| compound | symmetry | system | theory | substitution energy E_sub [eV] |
|---|---|---|---|---|
| Ni3In | P63/mmc | Au substituting for In, 1 in 6 | PET-OMat-S (machine-learned potential) | 0.7 |